Calculated properties

ZrTi₂CN₂ (I4/mmm, no. 139), -3% biaxial strain parallel to (110) / r2SCAN meta-GGA / strain perpendicular to the (110) plane: 1.472 %
ordered Hf₀.₅Zr₀.₅O₂ (P4̄m2, no. 115), +1.6% biaxial strain parallel to (110) / DFT (PBEsol) / strain perpendicular to the (110) plane: -0.661 %
ZrO₂ (P4₂/nmc, no. 137), -1.5% biaxial strain parallel to (110) / DFT (PBE) / strain perpendicular to the (110) plane: 0.611 %
Ba2HgFeS4 (P4/mmm), -1% biaxial strain in the (110) plane / DFT (PBEsol) / strain perpendicular to the (110) plane: 0.494 %
LaRu2Ge2 (I4/mmm), -1% biaxial strain in the (110) plane / DFT (PBEsol) / strain perpendicular to the (110) plane: 0.644 %
CoFeMn₂ (P4mm, no. 99), -0.75% biaxial strain parallel to (110) / DFT (PBE) / strain perpendicular to the (110) plane: 0.502 %
NbO₂ (I4₁/amd, no. 141), -0.5% biaxial strain parallel to (110) / r2SCAN meta-GGA / strain perpendicular to the (110) plane: 0.387 %
tetragonal MoSi₂, +0.75% biaxial strain parallel to (110) / DFT (PBE) / strain perpendicular to the (110) plane: -0.257 %
Al₄PSbAs₂ (I4̄, no. 82), +2.4% biaxial strain parallel to (110) / r2SCAN meta-GGA / strain perpendicular to the (110) plane: -1.264 %
ZrNbSi₂O₈ (I4̄m2, no. 119), -1.5% biaxial strain parallel to (110) / DFT (PBEsol) / strain perpendicular to the (110) plane: 1.980 %
alpha-cristobalite GeO2 (P41212), -0.8% biaxial strain in the (110) plane / DFT (PBEsol) / strain perpendicular to the (110) plane: 0.464 %
Ta₂LaNaO₆ (P4/mmm, no. 123), +2% biaxial strain parallel to (110) / DFT (PBEsol) / strain perpendicular to the (110) plane: -2.015 %